Calculated properties

We ran detailed balance with unit sticking on optB88-vdW//rev-vdW-DF2 on SiBrI3/Mo3Si(110) (Si-terminated) (remark: the same calculation in rev-vdW-DF2 missed its lab check on binding energies) and found that its log10 of the desorption rate constant in s⁻¹ at 200 °C is -8.2, its log10 of the desorption rate constant in s⁻¹ at 300 °C is -3.8 and its log10 of the desorption rate constant in s⁻¹ at 400 °C is -0.7.
When SiHI3 bound to the silicon-terminated (10-11) face of hexagonal-phase MoSi2 is calculated with detailed balance with unit sticking on rev-vdW-DF2 (remark: this method missed its lab check on binding energies), the log10 of the desorption rate constant in s⁻¹ at 200 °C is 10.5, the log10 of the desorption rate constant in s⁻¹ at 300 °C is 11.6 and the log10 of the desorption rate constant in s⁻¹ at 400 °C is 12.4.